Calculated properties

Compound  Space group  measured  Theory  Result
Co$_{3}$Mn$_{2}$O$_{6}$(OH)$_{4}$  Cm  -  r2SCAN+rVV10  density 5.21 g cm⁻³; ΔE vs. competing phases 22 meV/atom; cohesive energy of the solid 4.63 eV per atom
Mn$_{3}$Pt  P6$_{3}$/mmc  -  DFT-r2SCAN  density 10.27 g cm⁻³; cohesive energy of the solid 4.30 eV per atom; DOS at E$_{F}$ 0.48 per eV per atom
brownmillerite (Ca$_{2}$FeAlO$_{5}$)  -  density 3.77 g/cm³ (celite, 298 K)  DFT-r2SCAN  density 3.86 g cm⁻³; ΔE vs. competing phases 7 meV/atom; cohesive energy of the solid 5.82 eV per atom
Li$_{2}$CuGeO$_{4}$  P4/nmm  -  DFT-r2SCAN  density 3.83 g cm⁻³; cohesive energy of the solid 4.45 eV per atom
Ba2CrRuO6 (barium chromium ruthenium oxide)  No. 186  -  DFT-r2SCAN  density 6.54 g cm⁻³; ΔE vs. competing phases -29 meV/atom; cohesive energy of the solid 5.51 eV per atom
Ni$_{3}$Si  Pm-3m  density 7.857 g/cm³ (X-ray)  DFT-r2SCAN  density 8.15 g cm⁻³; ΔE vs. competing phases -19 meV/atom; cohesive energy of the solid 5.09 eV per atom; DOS at E$_{F}$ 0.51 per eV per atom
Ba$_{2}$CoRuO$_{6}$  I4/mmm  -  r2SCAN+U  density 6.79 g cm⁻³; ΔE vs. competing phases 30 meV/atom; DOS at E$_{F}$ 0.34 per eV per atom
Mn$_{2}$Rh$_{4}$PbGe  P4/nmm  -  DFT-r2SCAN  density 11.19 g cm⁻³; cohesive energy of the solid 4.80 eV per atom; DOS at E$_{F}$ 0.305 per eV per atom
Gd$_{4}$In$_{2}$O$_{9}$  C2/m  -  DFT-r2SCAN  density 8.06 g cm⁻³; ΔE vs. competing phases 19 meV/atom; cohesive energy of the solid 6.18 eV per atom
KCeGeSe$_{4}$  P2$_{1}$  KCeGeSe4 (monoclinic): density 4.57 g/cm³ (calculated from X-ray cell)  DFT-r2SCAN  density 4.45 g cm⁻³; ΔE vs. competing phases -33 meV/atom; cohesive energy of the solid 4.04 eV per atom
Pb$_{3}$WO$_{6}$  C2  -  DFT-r2SCAN  density 9.26 g cm⁻³; cohesive energy of the solid 5.04 eV per atom
NiP$_{3}$O$_{9}$  P1  -  DFT-r2SCAN  density 2.53 g cm⁻³; cohesive energy of the solid 5.11 eV per atom
CaAu$_{2}$GaAl  P4/nmm  -  DFT-r2SCAN  density 8.75 g cm⁻³; ΔE vs. competing phases -6 meV/atom; cohesive energy of the solid 3.73 eV per atom; DOS at E$_{F}$ 0.40 per eV per atom
La2Pt  R-3m  -  DFT-r2SCAN  density 7.80 g cm⁻³; ΔE vs. competing phases 64 meV/atom; cohesive energy of the solid 5.37 eV per atom; DOS at E$_{F}$ 1.19 per eV per atom
ThCr2Si2  I4/mmm  density 7.53 g/cm³ (ThCr2Si2 type, X-ray density, X-ray diffraction)  DFT-PBE  density 7.47 g cm⁻³; ΔE vs. competing phases 20 meV/atom; cohesive energy of the solid 5.20 eV per atom; DOS at E$_{F}$ 0.64 per eV per atom
AuInTe$_{2}$  P4$_{2}$/mbc  -  r2SCAN+rVV10  density 7.77 g cm⁻³; ΔE vs. competing phases 73 meV/atom; cohesive energy of the solid 3.07 eV per atom; DOS at E$_{F}$ 0.01 per eV per atom
MgAu$_{2}$O$_{4}$  I4$_{1}$/amd  -  DFT-r2SCAN  density 7.91 g cm⁻³; ΔE vs. competing phases 64 meV/atom; cohesive energy of the solid 3.75 eV per atom
Li$_{3}$Ni$_{2}$FeO$_{6}$  C2/m  -  DFT-r2SCAN  density 4.68 g cm⁻³; ΔE vs. competing phases 32 meV/atom; cohesive energy of the solid 4.62 eV per atom; DOS at E$_{F}$ 0.23 per eV per atom
CuGaI$_{4}$  P-42c  -  r2SCAN+rVV10  density 5.05 g cm⁻³; ΔE vs. competing phases -18 meV/atom; cohesive energy of the solid 2.62 eV per atom
Tl$_{2}$BaF$_{8}$  C2/m  -  DFT-r2SCAN  density 7.62 g cm⁻³; ΔE vs. competing phases -32 meV/atom; cohesive energy of the solid 3.86 eV per atom
CsCuCl$_{2}$  Amm2  -  r2SCAN+rVV10  density 3.91 g cm⁻³; ΔE vs. competing phases 79 meV/atom; cohesive energy of the solid 3.32 eV per atom
ordered Hf$_{0.5}$Ti$_{0.5}$B$_{2}$  Immm  -  DFT-r2SCAN  density 8.06 g cm⁻³; ΔE vs. competing phases 28 meV/atom; cohesive energy of the solid 7.03 eV per atom; DOS at E$_{F}$ 0.10 per eV per atom
Cu$_{2}$NiSnS$_{4}$  C2  -  DFT-r2SCAN  density 4.71 g cm⁻³; ΔE vs. competing phases 18 meV/atom; cohesive energy of the solid 3.88 eV per atom; DOS at E$_{F}$ 0.11 per eV per atom
PbHgO$_{2}$F$_{2}$  Fdd2  -  DFT-r2SCAN  density 9.22 g cm⁻³; ΔE vs. competing phases 114 meV/atom; cohesive energy of the solid 3.09 eV per atom